Simulation summary

Task: estimate the PBEsol result for substitutional Pd on the Ga site (Pd_Ga) in Ga2Se2Te [#109] (1 of 12 replaced).
Answer: energy of substitution 2.2 eV

Task: estimate the HSE06 result for substitutional In on the Hg site (In_Hg) (site 1 of 3) in Hg3MgTe6Zn2 [#156] (1 of 9 replaced) (remark: doubtful: it includes the strain energy of another functional's geometry).
Answer: energy of substitution 0.4 eV

Task: estimate the HSE06 result for substitutional Pb on the Mg site (Pb_Mg) in MgSnTi2 [#123] (1 of 8 replaced).
Answer: energy of substitution 0.2 eV

Q: What does PBEsol give for substitutional S on the N site (S_N) in InNTi3 [#65] (1 of 6 replaced)?
A: The energy of substitution is 1.8 eV.

Task: estimate the HSE06 result for substitutional Ni on the Si site (Ni_Si) (next to 1 Ir, 1 Si and 7 Y) in IrSi2Y2 [#12] (1 of 12 replaced) (remark: doubtful: it includes the strain energy of another functional's geometry).
Answer: energy of substitution 1.2 eV

Q: What does PBEsol give for substitutional Ta on the Ba site (Ta_Ba) in rhombohedral barium bismuth oxide (1 of 8 replaced)?
A: The energy of substitution is -1.4 eV.

Task: estimate the SevenNet-0 (machine-learned potential) result for substitutional Al on the Ga site (Al_Ga) in Ga3Mg2Ru [#166] (1 of 12 replaced).
Answer: energy of substitution -0.1 eV

Task: estimate the r2SCAN+SOC result for Hg substituting for Ga in Mg3Ru3Ga2B [P31m] (1 in 6) (remark: doubtful: it includes the strain energy of another functional's geometry).
Answer: energy of substitution 1.0 eV

Task: estimate the LDA result for substitutional S on the F site (S_F) (next to 1 Sn) in F6PbRb2Sn [#146] (1 of 24 replaced) (remark: doubtful: it includes the strain energy of another functional's geometry).
Answer: energy of substitution 3.8 eV

Task: estimate the PBEsol result for substitutional Cd on the Ga site (Cd_Ga) in GaGeSnY2 [#11] (1 of 6 replaced).
Answer: energy of substitution 1.0 eV

Q: What does r²SCAN give for substitutional In on the Zn site (In_Zn) in FeIr2Zn [#123] (1 of 8 replaced) (remark: doubtful: it includes the strain energy of another functional's geometry)?
A: The energy of substitution is 0.3 eV.

Task: estimate the PBEsol result for substitutional Ta on the Ti site (Ta_Ti) in Mo2Ti2V [#166] (1 of 14 replaced).
Answer: energy of substitution 0.0 eV